Fe substituting for Al in Ta3AlC2 [P63/mmc] (25% Fe) was studied in optB86b-vdW, where its density of states within about 0.4 eV of the Fermi level equals 0.321 states/eV per atom, its spin polarisation near the Fermi level equals 1.09 %, its net spin moment of the cell equals 1.615 μB and its largest spin moment on one atom equals 1.631 μB.
Within PBE, AgBiS2(11-20) [No. 166] (4.0 Å thick film) is found to have an electron affinity of 3.35 eV.
Within PBEsol, AlBN2(010) [No. 8] (6.8 Å thick film) is found to have a theoretical band gap of 1.91 eV.
The (11-20) surface of MoP [P-6m2] (6.4 Å film) was studied in PBEsol, where its work function equals 4.63 eV.